(101̄0) face of beta-Si₃N₄ carrying 4.5 NH₂ and 4.5 NH groups per square nanometer, etch step (*N)3Si(NH2) + HF(g) + H2O(g) → (*N)3SiF + H2O(g) + NH3(g) (HF replacing NH2, with H2O as the proton's relay), computational cell spanning 1.32 nm² in the surface plane
functional: HSE06-D3(BJ)//r2SCAN+rVV10 with a CCSD(T) cluster correction
remark: not checked against measurements; a better way to the gas may need less
desorption energy of both gaseous products: 1.03 eV

amorphous Ta2O5 with 4.7 OH per nm², etch step *Ta + *OH + HCl(g) + H2O(g) → *Ta-Cl + H2O(g) + H2O(g) (HCl turning OH into H2O, with H2O as the proton's relay), at a site with one Ta that starts bonded to O at 1.90, O at 1.90, O at 1.90, O at 2.04, O at 2.09 and O at 2.10 Å, 1.27 nm² cell
functional: RPBE//r2SCAN+rVV10
remark: not checked against measurements; a better way to the gas may need less; one patch of a glass that a learned potential made; the surface is metastable, as it has a lower form
desorption energy of both gaseous products: 0.86 eV